Computed values

Task: estimate the mBEEF result for BeHg4Te5 (space group I-4).
Answer: volume 31.7 Å³ per atom

Task: estimate the DFT (LDA) result for Hf2TiSe3Te3 (space group #156) (+1.5% uniaxial strain along [11-20]).
Answer: density of states within about 0.2 eV of the Fermi level 0.295 states/eV per atom

Task: estimate the DFT-PBEsol result for Ca4Sc6O13 (space group #217).
Answer: volume 17.6 Å³ per atom

Task: estimate the vdW-DF-cx result for cubic antiperovskite Ba3SnN (remark: doubtful: it includes the strain energy of another functional's geometry).
Answer: formation energy -0.67 eV per atom